HSE06 gives a tungsten dopant on a silicon site (W_Si) in 4H-SiC (neutral defect at the silicon k site in 4H, 2 unpaired spins) (remark: from a small supercell, whose images affect the defect strongly) an on-site force constant of W along the softest direction of 19.1 eV/Å², a W self-force constant in the principal direction of intermediate stiffness of 28.8 eV/Å² and an on-site spring constant k_max of tungsten in the direction of greatest stiffness of 28.8 eV/Å².